First-principles data

Compound  Symmetry  System  Functional  Work function [eV]
Ti3SiC  Pnma  (001) surface, 11.8 Å film  HSE06  4.1
PdAu$_2$ (11$\bar{2}$0)  R$\bar{3}$m, No. 166  4.3 Å film  LDA  5.4